Computed values

Within TASK, a Si dangling-bond center (•Si≡N3) with its Si replaced by P near the interface between SiO₂ and the underlying Si₃N₄ (6.8 Å into the amorphous Si3N4 from interface 1) (remark: one site in one model; a metastable level in HSE06; the same calculation in HSE06 missed its lab check) is found to have a thermodynamic charge-state transition energy (+2/+1) measured from the valence band top of amorphous Si₃N₄ of 1.56 eV, a thermodynamic charge-state transition energy (0/-1) measured from the valence band top of amorphous Si₃N₄ of 3.06 eV and a thermodynamic charge-state transition energy (-1/-2) measured from the valence band top of amorphous Si₃N₄ of 2.50 eV.